First-principles data

HSE06 ΔSCF on r²SCAN+rVV10 geometries predicts that a surface Y atom (bonded to 5 O, and to O of the adsorbate; 1.0 Å below the adsorbate-free surface's top heavy atom) beside intact adsorbed MoO2Cl2 on clean bixbyite Y2O3(111) surface (adsorbed at an areal density of 0.52/nm²) (remark: its lab check passed, but had no case like this; partly dissociated, with a bond stretched by over 18%; its calibration, in a metal, may not carry over; at best metastable, as a reacted form is lower; less sure for a transition metal in a compound) has an Y 3d5/2 binding energy (referenced to the vacuum level of the adsorbate-free surface, calibrated to one measured line) of 161.38 eV.